Computed values

PBEsol gives Pt at the Σ13 (431)[-111] symmetric tilt grain boundary in bcc Mo (A = 1.01 nm² per solute) (remark: the same calculation in r2SCAN missed its lab check) a segregation energy at the most stable site, relative to a substitutional site in bulk Mo (negative = favorable segregation) of -0.96 eV.

r2SCAN gives indium at the coincidence-lattice interface between the (110) face of Mo and the (001) face of TiN (solute on an Mo site 1.0 Å from the interface, one per 0.84 nm², 12:10 cell match, 26.2° rotation, TiN strain -1.9% and -4.1%) (remark: not checked against measurements; an idealized interface, with no sites tried inside the TiN) a segregation energy from substitutional solution in bulk molybdenum (negative when the solute is bound) of -0.33 eV.